DFT results

LAK on r2SCAN geometries gives an H atom (of a hydroxyl; nearest O at 1.011 and 1.63 Å; its O has In at 2.10 Å (which has 5 O), Ga at 2.22 Å (5 O), In at 2.28 Å (7 O)) at interstitial H (charge -1; as a hydroxyl; nearest metals In at 2.4 Å, Zn at 2.5 Å, Ga at 2.6 Å, Zn at 2.9 Å and In at 3.0 Å) in amorphous InGaZnO4 (remark: such values missed their lab check, which had only other elements; a learned potential made the glass; the structure isn't a minimum in HSE06; it may ionize in a larger cell; metals trap two of the electrons, and in HSE06 such forms are almost never as stable as charge +1) a C_Q(²H) of 0.168 MHz and an electric-field-gradient (EFG) asymmetry η of 0.13.